Simulation summary

compound & symmetry & functional & remark & result \\
\hline
kesterite Cu2ZnGeS4 & I-4 & GGA-PBEsol & without LO-TO splitting & maximum zone-center phonon frequency (no LO-TO splitting) 363 1/cm \\
trigonal ScAgSe2 & P-3m1, trigonal & GGA-PBEsol & - & G_VRH 25.40 GPa; aggregate Young's modulus Y (VRH) 68.54 GPa; second-order elastic constant C11 114.7 GPa; second-order elastic constant C12 54.12 GPa; second-order elastic constant C13 55.58 GPa \\